{"formula": "CeAu4Zn2", "sg": "I4/mmm", "xc": "r2SCAN", "density of states within about 0.4 eV of the Fermi level [states/eV per atom]": 0.522, "spin polarisation near the Fermi level [%]": 30.85, "largest spin moment on one atom [μB]": 0.890}
{"formula": "hexagonal tantalum disilicide", "case": "Au_{Ta} center, Au doping level: 11.1%", "xc": "r2SCAN", "density of states within about 0.4 eV of the Fermi level [states/eV per atom]": 0.285}